compound	symmetry	system	theory	remark	E$_f$ [eV/atom]	expt.
ScB3N4	Pmm2	-	LDA	doubtful: it includes the strain energy of another functional's geometry	-0.72	-
intermetallic Nb$_3$Al$_5$	Pmmm, no. 47	-	PET-OMat-S (machine-learned potential)	-	-0.34	-
beta′-AuZn	-	-	SevenNet-l3i5 (machine-learned potential)	-	-0.22	formation enthalpy -46.1 kJ/mol, or -0.239 eV/atom (298 K)
intermetallic AgCuAl	R3m, no. 160	-	PET-OMAD-S (machine-learned potential)	-	-0.05	-
CdMnO$_2$ (cadmium manganese oxide)	Pmmm, no. 47	-	GGA-PBEsol	doubtful: it includes the strain energy of another functional's geometry	-1.10	-
BaSrTi$_2$O$_6$ (barium strontium titanium oxide)	Amm2, no. 38	-	r²SCAN	-	-3.47	-
LiAgCO$_3$	P1, no. 1	P1 order with 67% unlike pairs	PBEsol+D3	doubtful: it relaxed to a cell whose proportions differ from the given one's by over 8%	-1.33	-
rock-salt HgTe	Fm-3m	-	GGA-PBEsol	-	-0.06	HgTe (F-43m): formation enthalpy -33.9 kJ/mol (298 K)